Calculated properties

GdPd6Sn (space group Fm-3m) by r2SCAN -> enthalpy of formation -0.66 eV atom⁻¹